First-principles data

At the HSE06 + spin-orbit coupling level, the strontium aluminum arsenide Sr3Al2As4 (C2/c) shows a undoped conductivity over relaxation time (900 K) of 0.00011 ×10¹⁸ per Ω m s.
At the r2SCAN + spin-orbit coupling level, InAlSe2 (I4/mcm) (remark: The undoped crystal's own electrons and holes change the coefficient by 10 μV/K or more up to 10²¹ per cm³ at 300 K, up to 10²¹ at 600 K and up to 10²¹ at 900 K, and the second set's often at heavier doping and lower temperature too. Those values, of which some even have their sign reversed, hang on the overlap, and on giving electrons and holes the same relaxation time. r2SCAN can close a real gap. HSE06 gives these bands no gap) shows a undoped conductivity over relaxation time (300 K) of 47 ×10¹⁸ per Ω m s, a undoped conductivity over relaxation time (600 K) of 49 ×10¹⁸ per Ω m s and a undoped conductivity over relaxation time (900 K) of 53 ×10¹⁸ per Ω m s.